Calculations on orthorhombic KTeF5 in Pbcm with HSE06 yield a calculated bandgap of 6.88 eV. Calculations on rhombohedral Ra3Lu4O9 in R-3 with HSE06 yield a calculated min. direct gap of 4.62 eV. With r²SCAN+rVV10, we obtain for rhombohedral ZrP2Se6 in R3 a ΔH_f of -0.59 eV/atom. With r2SCAN, we obtain for a (111)-oriented surface of cubic Ti2Ni21B6 in Fm-3m (another cut) a work function of 4.93 eV. With r²SCAN (on a learned potential's structures, which DFT didn't relax again where its forces were small, with any size correction from that potential's own relaxations), we obtain for bixbyite Y2O3 (ion: Cu, by: interstitial, directions: 1) a copper interstitial migration energy along the most favorable pathway of 0.831 eV. With an optimally tuned hybrid (PBE-based), we obtain for monoclinic BiScO4 in P2/c an optimally tuned α_SR of 21.7 % and a spread of the WF selected for tuning of 1.02 Å². Calculations on the (0001) surface of ilmenite-type MgGeO3 in R-3 with r2SCAN yield an E_vac − E_CBM (semilocal DFT) of 0.97 eV and an ionization potential (semilocal DFT) of 5.90 eV. Calculations on a (100)-oriented surface of tetragonal TlSr8Al11O24Se2 in P-4 with r2SCAN (remark: may be polar) yield a γ_surf of 1.12 J m-2.